DFT results

According to HSEsol, Cu₂MoTi₃ in P4/mmm has a density of electronic states g(E) within roughly 0.4 eV on either side of the Fermi level of 0.790 states/eV per atom.